Calculated properties

Crystal  Case  Method  Remark  ¹¹⁵In HFC tensor principal value closest to zero [MHz]  A(¹¹⁵In) principal value (second largest in magnitude) [MHz]  Largest-magnitude principal value of the ¹¹⁵In hyperfine tensor [MHz]
bixbyite In2O3  indium-site bismuth (BiIn), charge +1, spin 1/2, on the In site with 6 O at a mean 2.19 Å, about C2 symmetry, nucleus: In with 6 O at 2.15 to 2.20 Å, 3.89 Å from the atom with the most spin, mean of 2 alike  HSE06 hybrid DFT  the isotropic part lacks core polarization  15.2  15.5  19.2